Calculated properties

## solid C4H9F3Ge (SMILES [CH3][Ge]([CH3])([CH3])[C](F)(F)F), molecular solid, space group: P21/m, formula units per primitive cell: 2, packing: hypothetical, from the Si analog
rev-vdW-DF2 results
d_avg(Ge–C): 1.971 Å
shortest intermolecular d(F···H): 2.60 Å
smallest intermolecular H–H separation: 2.41 Å
shortest intermolecular d(C···H): 3.07 Å